Computed values

Within rev-vdW-DF2//r²SCAN+rVV10, the etch step H2O2(g) → H2O (near the surface, with no covalent bond to it) + O (on its neighbour Si and the site's own Si), with the surface's Si-Si (the named bond) parted (the first reaction of H2O2 near the Si-Si back bond of (*Si)SiF3; once the site has reacted with 2 HF) on mono-H-terminated Si(100)-(2×1) (one H bonded to each dimer atom) (1.18 nm² cell) (remark: not checked against measurements) is found to have an adsorption energy of the reactant in the initial state, negative when bound of -0.30 eV and an energy of reaction, separated reactants to product of -5.32 eV.
Within HSE06-D3(BJ)//r²SCAN+rVV10 with a ωB97M-V cluster correction, the etch step (*O)2SiF2 + FNO(g) → (*O)SiF3 + *ONO (FNO breaking the Si-O back bond; once the site has reacted with 1 HF) on low-cristobalite SiO2(101) surface with 4.9 F per 100 Å² (1.63 nm² cell) (remark: not checked against measurements) is found to have an energy of adsorption before reaction (negative = favourable) of -0.15 eV and a relative energy of the product (separated reactants = 0) of -0.04 eV.